| formula | space group | method | largest lasting moment of a d shell in the paramagnet [μB] | largest instantaneous moment of a d shell [μB] | mass enhancement of the quasiparticles |
|---|---|---|---|---|---|
| GaCoFeTa | F-43m, no. 216 | PBEsol+DMFT | 0.556 | 1.737 | 1.827 |